r2SCAN run on a-InGaZnO (In:Ga:Zn = 4:2:3), In atom (neighbours O at 2.08, 2.12, 2.13, 2.24 and 2.25 Å; nearest metal Ga at 3.19 Å; 2.34 Å from the defect) at an O vacancy (charge +2; the missing O was bonded to 2 In and 1 Ga; nearest metals In at 2.3 Å, In at 2.3 Å, Ga at 2.4 Å, Zn at 2.6 Å and Zn at 3.4 Å) (remark: not checked against measurements; a learned potential made the glass; without the cell's charged background, about 0.2 eV higher per unit of positive charge; with the core hole its sign may differ) finished: In 1s BE shift (initial state only) vs. mean In BE of the defect-free film = 0.74 eV, change in the atom's initial-state In 1s binding energy on introducing the defect = 0.72 eV
r2SCAN run on amorphous InGaZnO4 (cooled at 270 K/ps), In atom (bonded to 6 O; to 5 O without the defect; 2.91 Å from the defect) at interstitial H (charge -1; as a hydroxyl; nearest metals Zn at 2.1 Å, Ga at 2.3 Å, Ga at 2.5 Å, In at 2.9 Å and In at 3.2 Å) (remark: not checked against measurements; a learned potential made the glass; metals trap two of the electrons, and in HSE06 such forms are almost never as stable as charge +1; includes a lasting rearrangement of the glass; without the cell's charged background, about 0.2 eV higher per unit of positive charge; with the core hole its sign may differ) finished: In 1s BE shift (initial state only) vs. mean In BE of the defect-free film = -0.08 eV, change in the atom's initial-state In 1s binding energy on introducing the defect = -0.23 eV
r2SCAN run on a-InGaZnO (In:Ga:Zn = 2:1:3), In atom (bonded to 5 O; 2.47 Å from the defect) at an O vacancy holding two H (charge +2; as one H on metal and a hydroxyl; the missing O was bonded to 1 In and 3 Zn; nearest metals Zn at 1.7 Å, Zn at 2.2 Å, Zn at 2.2 Å, In at 2.5 Å and Zn at 3.0 Å) (remark: not checked against measurements; a learned potential made the glass; without the cell's charged background, about 0.2 eV higher per unit of positive charge; with the core hole its sign may differ) finished: In 1s BE shift (initial state only) vs. mean In BE of the defect-free film = 0.20 eV, change in the atom's initial-state In 1s binding energy on introducing the defect = 0.18 eV
r2SCAN run on a-InGaZnO (In:Ga:Zn = 1:3:2), In atom (with a share of the trapped electrons; neighbours O at 2.12, 2.15 and 2.23 Å; nearest metal Ga at 2.67 Å; 1.44 Å from the defect) at an O vacancy (charge 0; the missing O was bonded to 2 In, 1 Ga and 1 Zn; nearest metals In at 1.4 Å, Ga at 1.6 Å, In at 2.5 Å, Zn at 2.6 Å and Ga at 3.7 Å) (remark: not checked against measurements; a learned potential made the glass; with the core hole its sign may differ) finished: In 1s BE shift (initial state only) vs. mean In BE of the defect-free film = 0.53 eV, change in the atom's initial-state In 1s binding energy on introducing the defect = 0.20 eV